At the DFT (r2SCAN) level, LaNi2Ga2 (I4/mmm) shows a mean density of states in a window of roughly ±0.2 eV centred on E_F of 0.850 states/eV per atom.
At the DFT (r2SCAN) level, MgCu4Sn (F-43m, no. 216) ((001)-plane biaxial strain: +1%) shows a mean density of states in a window of roughly ±0.2 eV centred on E_F of 0.145 states/eV per atom, an E_strain of 1.809 meV atom⁻¹ and an average in-plane normal stress (+ tensile, − compressive) of 1.969 GPa.
According to LDA (VWN), cubic perovskite BaNbO3 (Pm-3m) has a mean density of states in a window of roughly ±0.2 eV centred on E_F of 0.243 states/eV per atom.
According to HSEsol, AgAuSn2 (P4/mmm, no. 123) has a mean density of states in a window of roughly ±0.2 eV centred on E_F of 0.331 states/eV per atom.
At the DFT (LDA) level, CaPtCN (P4/nmm, no. 129) (using the CaNiCN cell parameters) shows a mean density of states in a window of roughly ±0.2 eV centred on E_F of 0.181 states/eV per atom.
According to PBEsol+D3, Au2CdPbS2Se2 (Fmm2) has a mean density of states in a window of roughly ±0.2 eV centred on E_F of 0.393 states/eV per atom.
At the hybrid DFT (HSE06) level, Mo3Co3Al2 (R32) (at 4 GPa) shows a mean density of states in a window of roughly ±0.2 eV centred on E_F of 0.614 states/eV per atom.
According to hybrid DFT (HSE06), Zn5Cu4 (I4/mmm, no. 139) has a mean density of states in a window of roughly ±0.2 eV centred on E_F of 0.185 states/eV per atom.
According to PBEsol+SOC, VReS3Te (P3m1, no. 156) has a mean density of states in a window of roughly ±0.2 eV centred on E_F of 0.759 states/eV per atom.
At the DFT-PBEsol level, CdSc3O (Pm-3m, no. 221) shows a mean density of states in a window of roughly ±0.2 eV centred on E_F of 0.442 states/eV per atom, a Voigt–Reuss–Hill shear modulus of 77.99 GPa, a VRH Young's modulus of 188.2 GPa, a stiffness matrix element C11 of 205.3 GPa, a stiffness matrix element C12 of 57.78 GPa and a stiffness matrix element C44 of 80.96 GPa.
According to DFT (LDA), Ta2BP (P63/mmc) has a mean density of states in a window of roughly ±0.2 eV centred on E_F of 0.230 states/eV per atom.
At the WC level, LaZnPb (P63mc) shows a mean density of states in a window of roughly ±0.2 eV centred on E_F of 0.697 states/eV per atom.
According to HISS, PtAg (P63/mmc, no. 194) has a mean density of states in a window of roughly ±0.2 eV centred on E_F of 0.298 states/eV per atom and a ⟨v_F⟩ of 11.30 10⁵ m/s.
At the DFT (LDA) level, CuLi (Pm-3m, no. 221) (using the PdLi cell parameters) shows a mean density of states in a window of roughly ±0.2 eV centred on E_F of 0.303 states/eV per atom and a ⟨v_F⟩ of 9.050 10⁵ m/s.
At the DFT (r2SCAN) level, A15 V3Pb (Pm-3n, no. 223) shows a mean density of states in a window of roughly ±0.2 eV centred on E_F of 1.276 states/eV per atom.
At the DFT-PBEsol level, NaRh3B (P6/mmm) (remark: doubtful) shows a mean density of states in a window of roughly ±0.2 eV centred on E_F of 0.977 states/eV per atom.
According to hybrid DFT (HSE06), ordered Pd2In0.5Ga0.5Al2 (C2/m, no. 12) (-3% axial strain in the [001] direction) has a mean density of states in a window of roughly ±0.2 eV centred on E_F of 0.213 states/eV per atom, an E_strain of 7.359 meV atom⁻¹ and an axial stress under uniaxial loading (tensile positive) of -4.821 GPa.
According to r²SCAN+SOC, ZnPd2Cu (Fm-3m, no. 225) has a mean density of states in a window of roughly ±0.2 eV centred on E_F of 0.164 states/eV per atom and a ⟨v_F⟩ of 10.08 10⁵ m/s.
At the rVV10 level, Hf3C2N (P-3m1, no. 164) (sheared by +5.4% between the [0001] and [1-100] axes) shows a mean density of states in a window of roughly ±0.2 eV centred on E_F of 0.164 states/eV per atom, an E_strain of 21.74 meV atom⁻¹ and a shear stress component of 10.46 GPa.
According to r²SCAN+rVV10, Ta2MoSe4Te2 (P3m1) (-1.2% uniaxial strain along [11-20]) has a mean density of states in a window of roughly ±0.2 eV centred on E_F of 0.638 states/eV per atom, an E_strain of 1.499 meV atom⁻¹ and an axial stress under uniaxial loading (tensile positive) of -1.668 GPa.
At the DFT (r2SCAN) level, NiBi2 (C2/m, no. 12) (+2.4% axial strain in the [001] direction) shows a mean density of states in a window of roughly ±0.2 eV centred on E_F of 0.465 states/eV per atom, an E_strain of 2.142 meV atom⁻¹ and an axial stress under uniaxial loading (tensile positive) of 1.230 GPa.
According to DFT (r2SCAN), Y6InBiO2 (Fm-3m, no. 225) (+0.5% axial strain in the [110] direction) has a mean density of states in a window of roughly ±0.2 eV centred on E_F of 0.891 states/eV per atom, an E_strain of 0.135 meV atom⁻¹ and an axial stress under uniaxial loading (tensile positive) of 0.370 GPa.
According to GFN1-xTB (tight binding), ordered Ge0.25Si0.75 (Cc, no. 9) (+1.5% axial strain in the [100] direction) has a mean density of states in a window of roughly ±0.2 eV centred on E_F of 0.110 states/eV per atom, an E_strain of 1.508 meV atom⁻¹ and an axial stress under uniaxial loading (tensile positive) of 1.452 GPa.
According to hybrid DFT (HSE06), CoIn (Pm-3m, no. 221) has a mean density of states in a window of roughly ±0.2 eV centred on E_F of 0.519 states/eV per atom, a spin polarization around the Fermi energy of -53.47 % and a max. atomic spin moment m_s of 1.855 μ_B.
According to DFT (r2SCAN), CrB4 (Immm, no. 71) ((001)-plane biaxial strain: +1.6%) has a mean density of states in a window of roughly ±0.2 eV centred on E_F of 0.126 states/eV per atom, an E_strain of 7.473 meV atom⁻¹ and an average in-plane normal stress (+ tensile, − compressive) of 9.739 GPa.
According to DFT-PBEsol, SrMgCu2Ge2 (P-3m1, no. 164) has a mean density of states in a window of roughly ±0.2 eV centred on E_F of 0.402 states/eV per atom, a Voigt–Reuss–Hill shear modulus of 45.63 GPa, a VRH Young's modulus of 112.7 GPa, a stiffness matrix element C11 of 164.9 GPa, a stiffness matrix element C12 of 45.75 GPa and a stiffness matrix element C13 of 35.08 GPa.
According to optB88-vdW, RuPdP (F-43m, no. 216) has a mean density of states in a window of roughly ±0.2 eV centred on E_F of 0.432 states/eV per atom and a ⟨v_F⟩ of 6.632 10⁵ m/s.
At the DFT-PBEsol level, Ti4AlSiN2 (P-6m2, no. 187) shows a mean density of states in a window of roughly ±0.2 eV centred on E_F of 0.450 states/eV per atom, a Voigt–Reuss–Hill shear modulus of 121.3 GPa, a VRH Young's modulus of 296.7 GPa, a stiffness matrix element C11 of 314.5 GPa, a stiffness matrix element C12 of 93.99 GPa and a stiffness matrix element C13 of 116.0 GPa.
According to r²SCAN+SOC, LaYRu2Co2B4 (C222, no. 21) (+1.5% axial strain in the [100] direction) has a mean density of states in a window of roughly ±0.2 eV centred on E_F of 0.235 states/eV per atom, an E_strain of 2.877 meV atom⁻¹ and an axial stress under uniaxial loading (tensile positive) of 4.409 GPa.
According to WC, GdAuZn2Ga (I-4m2, no. 119) has a mean density of states in a window of roughly ±0.2 eV centred on E_F of 0.565 states/eV per atom, a spin polarization around the Fermi energy of -7.49 % and a max. atomic spin moment m_s of 6.970 μ_B.
According to AM05, TaZrMn4 (F-43m) has a mean density of states in a window of roughly ±0.2 eV centred on E_F of 1.304 states/eV per atom, a spin polarization around the Fermi energy of 13.69 % and a max. atomic spin moment m_s of 0.736 μ_B.
According to DFT-PBEsol, ScNbCo4 (F-43m) (-1% biaxial strain in the (110) plane) has a mean density of states in a window of roughly ±0.2 eV centred on E_F of 1.260 states/eV per atom, an E_strain of 3.175 meV atom⁻¹ and an average in-plane normal stress (+ tensile, − compressive) of -4.236 GPa.